Formula; Symmetry; Case; Theory; Remark; Mean density of states in a window of roughly ±0.4 eV centred on EF [states/eV per atom]
Li2GaPTe; P4/mmm; -; LAK; doubtful; 0.180
ordered Hf0.75Zr0.25Mo2; R3m; point defect V_Mo⁰ (site 2 of 4), supercell of 36 atoms; DFT-r2SCAN; -; 0.663